{"compound": "amorphous In-Zn oxide (In:Zn = 1:3)", "system": "Zn atom (bonded to 4 O; 2.73 Å from the defect) at an O vacancy holding one H (charge -1; as H on metal; the missing O was bonded to 2 In and 1 Zn; nearest metals Zn at 1.9 Å, In at 2.1 Å, In at 2.2 Å, Zn at 2.6 Å and Zn at 2.9 Å)", "method": "HSE06 on r2SCAN geometries", "remark": "such values missed their lab check; a learned potential made the glass; it may ionize in a larger cell; metals trap two of the electrons, and in HSE06 such forms are almost never as stable as charge +1", "⁶⁷Zn quadrupole coupling C_Q (eQV_zz/h) [MHz]": -24.8}
{"compound": "amorphous mixed oxide of indium, gallium and zinc in the atomic proportions 2:1:2", "system": "Zn atom (bonded to 4 O; 3.78 Å from the defect) at an O vacancy holding one H (charge -1; as H on metal; the missing O was bonded to 2 In and 1 Ga; nearest metals Ga at 1.6 Å, In at 1.6 Å, In at 2.8 Å, Ga at 3.2 Å and Zn at 3.5 Å)", "method": "LAK on r2SCAN geometries", "remark": "such values missed their lab check; a learned potential made the glass; it may ionize in a larger cell; metals trap two of the electrons, and in HSE06 such forms are almost never as stable as charge +1", "⁶⁷Zn quadrupole coupling C_Q (eQV_zz/h) [MHz]": -19.7}
{"compound": "amorphous mixed oxide of indium, gallium and zinc in the atomic proportions 1:1:2", "system": "Zn atom (neighbours O at 1.89, 1.95 and 1.95 Å; H at 1.61 Å; nearest metal In at 2.88 Å; 1.61 Å from the defect) at an O vacancy holding one H (charge -1; as H on metal; the missing O was bonded to 1 In, 1 Ga and 2 Zn; nearest metals In at 1.6 Å, Ga at 1.6 Å, Zn at 2.5 Å, Ga at 2.9 Å and Zn at 2.9 Å)", "method": "HSE06 on r2SCAN geometries", "remark": "such values missed their lab check; a learned potential made the glass; metals trap two of the electrons, and in HSE06 such forms are almost never as stable as charge +1", "⁶⁷Zn quadrupole coupling C_Q (eQV_zz/h) [MHz]": 16.1, "η (EFG)": 0.60}
{"compound": "amorphous mixed oxide of indium, gallium and zinc in the atomic proportions 1:2:1", "system": "Zn atom (bonded to 4 O; 3.55 Å from the defect) at an O vacancy holding one H (charge -1; as H on metal; the missing O was bonded to 1 In, 1 Ga and 1 Zn; nearest metals Ga at 1.8 Å, Zn at 2.1 Å, In at 2.6 Å, Zn at 3.0 Å and Ga at 3.2 Å)", "method": "LAK on r2SCAN geometries", "remark": "such values missed their lab check; a learned potential made the glass; it may ionize in a larger cell; metals trap two of the electrons, and in HSE06 such forms are almost never as stable as charge +1; the sign means little, as η is near 1", "⁶⁷Zn quadrupole coupling C_Q (eQV_zz/h) [MHz]": 19.7}
{"compound": "amorphous In-Zn-O with In:Zn = 1:5", "system": "Zn atom (bonded to 4 O at 1.93 to 2.01 Å), defect-free quenched configuration #3", "method": "HSE06 on r2SCAN geometries", "remark": "such values missed their lab check; a learned potential made the glass", "⁶⁷Zn quadrupole coupling C_Q (eQV_zz/h) [MHz]": 20.9}
{"compound": "amorphous In-Zn-O with In:Zn = 2:1", "system": "Zn atom (bonded to 4 O at 1.90 to 2.02 Å) (the lower in coupling of 2 such), defect-free quenched configuration #8", "method": "r2SCAN meta-GGA", "remark": "such values missed their lab check; a learned potential made the glass; the sign means little, as η is near 1", "⁶⁷Zn quadrupole coupling C_Q (eQV_zz/h) [MHz]": -19.7, "η (EFG)": 0.97}
{"compound": "amorphous mixed oxide of indium, gallium and zinc in the atomic proportions 3:1:2", "system": "Zn atom (bonded to 4 O; 2.51 Å from the defect) at interstitial H (charge +1; as a hydroxyl; nearest metals Zn at 2.5 Å, In at 2.5 Å, In at 2.8 Å, In at 2.9 Å and Ga at 2.9 Å)", "method": "r2SCAN meta-GGA", "remark": "such values missed their lab check; a learned potential made the glass", "⁶⁷Zn quadrupole coupling C_Q (eQV_zz/h) [MHz]": 31.3, "η (EFG)": 0.38}
{"compound": "amorphous mixed oxide of indium, gallium and zinc in the atomic proportions 5:1:6", "system": "Zn atom (neighbours O at 1.90, 1.97, 1.99 and 2.09 Å; nearest metal Ga at 2.93 Å; 3.14 Å from the defect) at interstitial H (charge +1; as a hydroxyl; nearest metals Zn at 2.4 Å, Ga at 2.6 Å, Zn at 2.6 Å, Zn at 2.7 Å and In at 2.8 Å)", "method": "r2SCAN meta-GGA", "remark": "such values missed their lab check; a learned potential made the glass", "⁶⁷Zn quadrupole coupling C_Q (eQV_zz/h) [MHz]": 34.2, "η (EFG)": 0.61}